First-principles data

Calculations on a-Ge₃₂Se₆₈ (at.%) with r2SCAN+rVV10 (remark: a learned potential made the glass) yield a material density of 4.142 g/cm^3, a Young's modulus of 15.6 GPa, a mean coordination number of 2.64, a mean bond length ⟨d⟩ of 2.380 Å and a formation energy per atom of -0.193 eV/atom. With r2SCAN+rVV10, we obtain for amorphous Al68Mg18P14 oxide (remark: a learned potential made the glass) a material density of 2.987 g/cm^3, a Young's modulus of 121 GPa, a mean coordination of the cations of 4.54, a mean bond length ⟨d⟩ of 1.813 Å and a formation energy per atom of -3.06 eV/atom. Calculations on a-SiO₂–Al₂O₃ (94.7 mol% SiO₂, 5.3 mol% Al₂O₃) with r2SCAN+rVV10 (remark: a learned potential made the glass) yield a material density of 2.280 g/cm^3, a Young's modulus of 69.5 GPa, a mean coordination of the cations of 4.00, a mean bond length ⟨d⟩ of 1.633 Å and a formation energy per atom of -2.98 eV/atom. With r2SCAN+rVV10, we obtain for a-As₁₇Te₆₄Se₁₉ (at.%) (remark: a learned potential made the glass) a material density of 5.378 g/cm^3, a Young's modulus of 18.1 GPa, a mean coordination number of 2.31, a mean bond length ⟨d⟩ of 2.684 Å and a formation energy per atom of 0.0897 eV/atom. With a learned potential, we obtain for a-Sb₂₄Te₁₉.₈Se₅₆.₂ (at.%) a mass density ρm of 5.227 g/cm^3 and a number density of 31.85 atoms/nm³. Calculations on a-La₂O₃–HfO₂–Ta₂O₅ (53.6 mol% La₂O₃, 40 mol% HfO₂, 6.4 mol% Ta₂O₅) with r2SCAN+rVV10 (remark: a learned potential made the glass) yield a material density of 7.218 g/cm^3, a Young's modulus of 94.8 GPa, a mean coordination of the cations of 6.62, a mean bond length ⟨d⟩ of 2.359 Å and a formation energy per atom of -3.70 eV/atom. With r2SCAN+rVV10, we obtain for amorphous Al58Si26K16 oxide (remark: a learned potential made the glass) a material density of 2.520 g/cm^3, a Young's modulus of 69.1 GPa, a mean coordination of the cations of 4.69, a mean bond length ⟨d⟩ of 2.042 Å and a formation energy per atom of -3.03 eV/atom. Calculations on Fe₅₄Co₃₄Ta₁₂ metallic glass (at.%) with DFT (r2SCAN) (remark: a learned potential made the glass) yield a material density of 9.683 g/cm^3, a mean coordination number of 12.7, a mean bond length ⟨d⟩ of 2.609 Å and a formation energy per atom of 0.0748 eV/atom. With a learned potential, we obtain for amorphous Si74Al26 oxide a mass density ρm of 2.301 g/cm^3, a number density of 68.91 atoms/nm³ and an average cation CN of 4.033. Calculations on a-La₂O₃–Y₂O₃–SiO₂–HfO₂ (31.3 mol% La₂O₃, 21.4 mol% Y₂O₃, 26 mol% SiO₂, 21.4 mol% HfO₂) with r2SCAN+rVV10 (remark: a learned potential made the glass) yield a material density of 5.957 g/cm^3, a Young's modulus of 99.0 GPa, a mean coordination of the cations of 6.20, a mean bond length ⟨d⟩ of 2.293 Å and a formation energy per atom of -3.68 eV/atom. With r2SCAN+rVV10, we obtain for amorphous Al53La19Y18Hf10 oxide (remark: a learned potential made the glass) a material density of 5.019 g/cm^3, a Young's modulus of 115 GPa, a mean coordination of the cations of 5.49, a mean bond length ⟨d⟩ of 2.121 Å and a formation energy per atom of -3.51 eV/atom. Calculations on a-SiO₂–CaO–Y₂O₃ (69.6 mol% SiO₂, 21.7 mol% CaO, 8.7 mol% Y₂O₃) with r2SCAN+rVV10 (remark: a learned potential made the glass) yield a material density of 3.014 g/cm^3, a Young's modulus of 68.4 GPa, a mean coordination of the cations of 4.73, a mean bond length ⟨d⟩ of 1.955 Å and a formation energy per atom of -3.20 eV/atom. Calculations on a-Si₀.₇₄Sc₀.₂₆O₁.₆₃N₀.₁₆ with a learned potential yield a mass density ρm of 2.620 g/cm^3, a number density of 72.41 atoms/nm³ and an average cation CN of 4.371. With DFT (r2SCAN), we obtain for amorphous Fe82B13Ni5 (remark: a learned potential made the glass) a material density of 7.516 g/cm^3, a mean coordination number of 12.3, a mean bond length ⟨d⟩ of 2.506 Å and a formation energy per atom of 0.0665 eV/atom. Calculations on a-MgO–SiO₂–Ta₂O₅ (56.5 mol% MgO, 38.7 mol% SiO₂, 4.7 mol% Ta₂O₅) with a learned potential yield a mass density ρm of 3.391 g/cm^3, a number density of 80.16 atoms/nm³ and an average cation CN of 4.637. With r2SCAN+rVV10, we obtain for a-La₂O₃–Al₂O₃ (75 mol% La₂O₃, 25 mol% Al₂O₃) (remark: a learned potential made the glass) a material density of 5.690 g/cm^3, a Young's modulus of 81.2 GPa, a mean coordination of the cations of 5.95, a mean bond length ⟨d⟩ of 2.349 Å and a formation energy per atom of -3.59 eV/atom.